formula  symmetry  case  method  remark  result
HoCuGe  P63/mmc  electrons  HSE  -  Seebeck coefficient at 900 K and a carrier concentration of 1e+18 cm⁻³ -30 μV K⁻¹; Seebeck coefficient at 900 K and a carrier concentration of 1e+19 cm⁻³ -31 μV K⁻¹; Seebeck coefficient at 900 K and a carrier concentration of 1e+20 cm⁻³ -31 μV K⁻¹; Seebeck coefficient at 900 K and a carrier concentration of 1e+21 cm⁻³ -35 μV K⁻¹
o'-P2O5  Pnma  at 600 K  r²SCAN+rVV10  -  phononic part of the thermal conductivity 4.0 W/m-K; lattice thermal conductivity without isotope scattering 4.1 W/m-K; lattice thermal conductivity at a grain size of 100 nm 3.6 W/m-K; lattice thermal diffusivity 1.3 mm²/s; volumetric specific heat at constant volume 3.02 MJ/(m³ K); heat-capacity-weighted anharmonic phonon linewidth as a percentage of frequency 2.9
Ag2SiS3  C2/c  -  r²SCAN  -  largest ω$_{LO}$ among the polar modes 569 cm^-1
GaSiSe$_{3}$  P$\bar{3}$1m, no. 162  -  HSE  -  electronic dielectric constant 8.07; refractive index 2.84; double refraction 0.728; reflectance R (hν < E$_{g}$) 0.230; optical polarizability 19.3 Å³ per formula unit
Ga$_{2}$BaSiS$_{6}$  P1, no. 1  -  r²SCAN  signs depend on the cell's orientation  r23 Pockels coefficient -0.54 pm/V; r41 Pockels coefficient 0.54 pm/V; r63 Pockels coefficient 0.52 pm/V; r52 Pockels coefficient 0.49 pm/V; r42 Pockels coefficient -0.40 pm/V; r53 Pockels coefficient 0.36 pm/V
TaInO$_{4}$  C2/m, no. 12  -  r²SCAN  -  phonon free energy at 50 K 67 meV per atom; phonon free energy at 100 K 65 meV per atom; phonon free energy at 200 K 55 meV per atom; phonon free energy at 298 K 37 meV per atom; phonon free energy at 600 K -53 meV per atom; phonon free energy at 1000 K -227 meV per atom
Co$_{3}$Mg$_{2}$O$_{8}$  P$\bar{1}$, no. 2  -  r²SCAN+U  -  root mean square displacement (RMSD) of O along the crystallographic a axis at 298 K 0.070 angstrom; rms displacement u$_{rms}$ of O along [010] at T = 298 K 0.069 angstrom; rms displacement of O along c at 298 K 0.072 angstrom
BaAl4S7  Pmn21  holes  r²SCAN with spin–orbit coupling  -  Seebeck coefficient at 900 K and a carrier concentration of 1e+18 cm⁻³ 727 μV K⁻¹; Seebeck coefficient at 900 K and a carrier concentration of 1e+19 cm⁻³ 528 μV K⁻¹; Seebeck coefficient at 900 K and a carrier concentration of 1e+20 cm⁻³ 331 μV K⁻¹; Seebeck coefficient at 900 K and a carrier concentration of 1e+21 cm⁻³ 140 μV K⁻¹
tetragonal NaGaTe2  I4/mcm  evaluated at temperature T = 300 K  r²SCAN+rVV10  -  upper cut-off frequency enclosing 50% of the integrated spectral thermal conductivity κ(ω) 44 cm^-1; upper cut-off frequency enclosing 90% of the integrated spectral thermal conductivity κ(ω) 199 cm^-1
NaFe$_{3}$S$_{2}$O$_{14}$H$_{6}$  C2, no. 5  -  r²SCAN+U  -  E$_{f}$ -1.54 eV per atom
TiZrPb$_{2}$O$_{6}$  P4mm, no. 99  -  r²SCAN  -  specific isochoric heat capacity c$_{v}$ at T = 298 K 0.315 J/(g K)
CsTe$_{2}$O$_{6}$  R$\bar{3}$m, no. 166  -  r²SCAN  -  nearest-neighbour Te–O distance 1.90 angstrom; nearest-neighbour Cs–O distance 3.20 angstrom